crystal & space group & system & method & remark & result \\
\hline
BaPdBiO6 & P312, no. 149 & - & DFT (LDA) & - & volume 15.6 Å³/atom \\
Zr3TiZn2N2 & Pm, no. 6 & - & DFT-PBEsol & - & density of states within about 0.4 eV of the Fermi level 0.487 states/eV per atom; shear modulus (Hill average) 77.41 GPa; Young's modulus (Hill average) 196.0 GPa; highest zone-centre vibration of the computed cell 575.3 cm⁻¹; energy of mixing from Ti2ZnN and Zr2ZnN in the R-3m structure 12.60 meV/atom; Poisson's ratio (Hill average) 0.266 \\
AgTeF6 & Fm-3m, no. 225 & - & vdW-DF-cx & - & lowest optical phonon at the zone centre (negative if imaginary) -56.83 cm⁻¹ \\
HfZrO & P3m1, no. 156 & sheared by +3.6% between the [0001] and [1-100] axes & WC & - & density of states within about 0.2 eV of the Fermi level 0.285 states/eV per atom; mean Fermi velocity 5.397 10⁵ m/s \\
Rb5InC2O6F2 & Pm & - & DFT-HSE06 & - & theoretical smallest direct gap 4.603 eV \\
γ-CsPbI3 & Pnma & +1% biaxial strain in the (001) plane, other dimensions held & DFT-PBEsol & - & energy relative to the unstrained cell 0.816 meV/atom; mean in-plane stress, positive in tension 0.288 GPa \\
PtZr3SSe7 & P3m1, no. 156 & - & TM & doubtful: it includes the strain energy of another functional's geometry & formation energy -1.17 eV/atom \\
Ba3Sr3Zn2 & Immm, no. 71 & - & WC & - & formation energy -0.03 eV/atom \\
Ca2AgAuO4 & C2/m & - & DFT-r2SCAN & - & volume 13.7 Å³/atom \\
CsRb2Bi3Te2SSe3 & Cm, no. 8 & - & DFT-r2SCAN & - & formation energy -0.83 eV/atom \\
CaY2InS & P4/mmm, no. 123 & - & WC & - & theoretical band gap 0.00 eV \\
ferroelectric LiNbO3 & - & (11-20) biaxial strain, ε = +0.5% & DFT-PBEsol & - & energy relative to the unstrained cell 0.394 meV/atom; mean in-plane stress, positive in tension 1.192 GPa \\